First-principles data

ordered AlTa₀.₅Nb₀.₅O₄ (I4̄m2, no. 119)
functional: MACE-MPA-0 (machine-learned potential)
remark: without LO-TO splitting
maximum zone-center phonon frequency (no LO-TO splitting): 908 cm-1